Calculated properties

CdIn₂SnAs₂P₂ in Fmm2, No. 42 was studied in DFT-PBEsol, where its volume equals 26.6 Å³/atom. Within DFT-HSE06, ordered Hf₀.₅Zr₁.₅Pd in P4mm, No. 99 is found to have a volume of 19.9 Å³/atom. CsPbSe₃ in P1̄, No. 2 was studied in DFT-PBEsol, where its volume equals 36.3 Å³/atom. Within DFT-r2SCAN, Fe4Rh5Cu in P4/mmm is found to have a volume of 13.3 Å³/atom. Ca₂PdAu in Cmmm, No. 65 was studied in DFT-HSE06, where its volume equals 23.3 Å³/atom. Within SevenNet-0 (machine-learned potential), Ta₂Ru₅Co in P4/mmm, No. 123 is found to have a volume of 14.5 Å³/atom. CrCo₄ in I4/m, No. 87 was studied in DFT-r2SCAN (remark: doubtful), where its volume equals 11.2 Å³/atom. Within DFT-HSE06, Cu3AgTiTe4 in I222 is found to have a volume of 25.4 Å³/atom.